rev-vdW-DF2 gives an ordered monolayer of the thiol C7H8S (R-SH → RS* + H*, R = benzyl, H* on a surface anion) on clean Cu2O(111) surface (coverage 4.84 molecules nm⁻², 3 per surface cell) (remark: a non-stoichiometric surface may be more stable; the molecules pull a cation off the surface, and may etch it) an average number of bonds to the surface of 2 per molecule and a bond length ⟨r(S_mol–Cu_surf)⟩ of 2.16 Å.
rev-vdW-DF2 gives an ordered monolayer of the carboxylic acid C13H10O2 (R-COOH → RCOO* + ½ H2, R = biphenyl-4-yl) on bare Mo(110) surface (coverage 3.58 molecules nm⁻², 1 per surface cell) (remark: a carboxylate has bent over, and binds through its carbon too) an average number of bonds to the surface of 6 per molecule, a bond length ⟨r(O_mol–Mo_surf)⟩ of 2.17 Å and a bond length ⟨r(C_mol–Mo_surf)⟩ of 2.46 Å.
rev-vdW-DF2 predicts that an ordered monolayer of the thiol C6H6S (R-SH → RS* + H*, R = phenyl, H* on a surface anion) on pristine α-Al2O3(0001) (coverage 3.41 molecules nm⁻², 2 per surface cell) has an average number of bonds to the surface of 1.5 per molecule, a bond length ⟨r(S_mol–Al_surf)⟩ of 2.25 Å and a bond distance between the adsorbate C and the surface Al of 2.28 Å.
rev-vdW-DF2 gives an ordered monolayer of the sulfonic acid C6H6O3S (R-SO3H → RSO3* + H*, R = phenyl, H* on a surface anion) on unmodified WO3(001) in the monoclinic phase (coverage 3.69 molecules nm⁻², 2 per surface cell) (remark: protons moved, so the layer isn't quite the equation's product) an average number of bonds to the surface of 1 per molecule and a bond length ⟨r(O_mol–W_surf)⟩ of 2.33 Å.
rev-vdW-DF2 predicts that an ordered monolayer of the carboxylic acid C7H6O2 (R-COOH → RCOO* + H*, R = phenyl, H* on a surface anion) on bare monoclinic HfO2(001) (3.79 molecules per nm², 2 per cell) (remark: includes a rearrangement of the surface) has an average number of bonds to the surface of 3 per molecule and a bond length ⟨r(O_mol–Hf_surf)⟩ of 2.33 Å.
rev-vdW-DF2 predicts that an ordered monolayer of the thiol C2H6S (R-SH → RS* + ½ H2, R = ethyl) on bare Ta(110) surface (coverage 4.35 molecules nm⁻², 1 per surface cell) has an average number of bonds to the surface of 4 per molecule and a bond length ⟨r(S_mol–Ta_surf)⟩ of 2.59 Å.
rev-vdW-DF2 gives an ordered monolayer of the carboxylic acid C3H6O2 (R-COOH → RCOO* + ½ H2, R = ethyl) on clean TiN(100) surface (coverage 3.74 molecules nm⁻², 1 per surface cell) an average number of bonds to the surface of 2 per molecule and a bond length ⟨r(O_mol–Ti_surf)⟩ of 2.08 Å.
rev-vdW-DF2 predicts that an ordered monolayer of the silanetriol C12H12O3Si (O-H* + R-Si(OH)3 → O-Si(OH)2R* + H2O, R = biphenyl-4-yl) on α-SiO2(0001) (quartz) bearing 9.7 geminal Si-OH groups per nm² (coverage 3.25 molecules nm⁻², 2 per surface cell) (remark: the silanes aren't cross-linked) has an average number of bonds to the surface of 1 per molecule and a bond length ⟨r(Si_mol–O_surf)⟩ of 1.65 Å.
rev-vdW-DF2 predicts that an ordered monolayer of C6H6O (R-OH → RO* + ½ H2, R = phenyl) on bare Cu(111) surface (coverage 5.21 molecules nm⁻², 2 per surface cell) has an average number of bonds to the surface of 3 per molecule and a bond length ⟨r(O_mol–Cu_surf)⟩ of 2.07 Å.
rev-vdW-DF2 predicts that an ordered monolayer of the thiol C6H6S (R-SH → RS* + ½ H2, R = phenyl) on bare Ag(111) (4.63 molecules per nm², 2 per cell) (remark: without the metal adatoms that real thiolates bind) has an average number of bonds to the surface of 3 per molecule and a bond length ⟨r(S_mol–Ag_surf)⟩ of 2.60 Å.
rev-vdW-DF2 predicts that an ordered monolayer of the carboxylic acid C7H6O2 (R-COOH → RCOO* + ½ H2, R = phenyl) on bare Ru(0001) surface (coverage 4.54 molecules nm⁻², 2 per surface cell) has an average number of bonds to the surface of 2 per molecule and a bond length ⟨r(O_mol–Ru_surf)⟩ of 2.08 Å.
rev-vdW-DF2 gives an ordered monolayer of the alkyne C8H6 (Si-H* + R-C≡CH → Si-CH=CHR*, R = phenyl) on H-terminated Si(111) (one H per surface Si atom) (coverage 5.21 molecules nm⁻², 2 per surface cell) an average number of bonds to the surface of 1 per molecule and a bond length ⟨r(C_mol–Si_surf)⟩ of 1.87 Å.